How well do first-principles methods describe rock-salt AgI?

Bulk modulus: calculated: DFT-r2SCAN 39.1 GPa; PET-OMat-S (machine-learned potential) 34.94 GPa; PBE+D3 38.05 GPa; AFQMC 40.72 GPa; PET-OMAD-S (machine-learned potential) 42.55 GPa; r2SCAN+rVV10 43 GPa; DFT-PBEsol 46.98 GPa; PBEsol+D3(BJ) 55.9 GPa; GFN1-xTB (tight binding) 59.14 GPa | expt.: 26 GPa (B1, 298 K, high-pressure phase, extrapolated to zero pressure, Birch-Murnaghan fit with K0' assumed 5.4, high-pressure X-ray diffraction)